First-principles data

When Al2Cu3Pd4 (P-3m1, #164) is calculated with r²SCAN, the plasma frequency is 5.98 eV, the rms Fermi velocity is 9.92 ×10⁵ m/s, the resistivity times mean free path is 13.9 ×10⁻¹⁶ Ω m², the lowest plasma frequency is 3.94 eV, the highest plasma frequency is 6.77 eV and the resistivity times mean free path along best axis is 10.9 ×10⁻¹⁶ Ω m².
When Mg2Pt4Zn3 (C2/m, #12) is calculated with r²SCAN, the states at the Fermi level per eV per atom of its element (Pt 5d) is 0.20 and the states at the Fermi level per eV per atom of its element (Zn 3d) is 0.008.
We ran r2SCAN+rVV10 on STeZr (P63mc, #186) and found that its mean Bader charge (Zr) is 1.96 e, its mean Bader charge (Te) is -0.81 e and its mean Bader charge (S) is -1.15 e.
We ran r2SCAN+U on F6MoSn (C2/m, #12) and found that its gap slope with pressure is -284 meV/GPa, its calculated gap slope with log volume is 2.88 eV, its calculated least direct gap slope with log volume is 2.31 eV, its log moment slope with log volume is 0.01 and its hydrostatic bulk modulus is 10.1 GPa.
When Al5Zn2Zr (I4/mmm, #139) is calculated with r²SCAN, the width of hyperbolic range is 0.00 eV and the mean interband ε2 from 800 to 2500 nm is 60.
When Ce2KNaSe4 (P2/m, #10) is calculated with r2SCAN+rVV10, the electron density of states mass is 20 m_e, the effective density of conduction states at 300 K is 2.3e+21 per cm³, the distance to the next conduction band of its spin is 0.00 eV, the hole density of states mass is 25 m_e, the effective density of valence states at 300 K is 3.2e+21 per cm³ and the distance to the next valence band of its spin is 0.21 eV.
When Rb3S3Tl (C2/m, #12) is calculated with r2SCAN+rVV10, the field gradient Vzz (Tl) is 27.3 ×10²¹ V/m² and the field gradient's asymmetry (Tl) is 0.59.
We ran r²SCAN on NbFe4Al3 (P4/mmm) and found that its absorption of a small sphere in water (400 to 700 nm) is 11 μm²/μm³ and its absorption of a small sphere in water (700 to 1350 nm) is 5.8 μm²/μm³.